First-principles data

crystal, symmetry, system, theory, density of states within about 0.4 eV of the Fermi level [states/eV per atom]
Nb2V3Al, P63/mmc, -, r²SCAN+rVV10, 1.021
TiNiSi-type LaPdSn, -, -, MS-PBEl, 0.672
Sc6Te3SeS2, C2/m, -, vdW-DF2, 0.535
Nb4O5, P42/nmc, "Sn_Nb, 1 out of 16", DFT (PBEsol), 0.336
Ge2SiC, Pm, "In_Si (next to 3 C), 1 out of 6", r2SCAN meta-GGA, 0.087
NiAs-type PtSn, -, "Bi_Sn, 1 out of 16", SCAN+rVV10, 0.367
Y3Ni8Ga, Cm, "V_Y (q = 0) (next to 3 Ga, 12 Ni and 1 Y), 36-site supercell", SG4, 0.837
L12 TaCo3, -, -, optB88-vdW, 0.996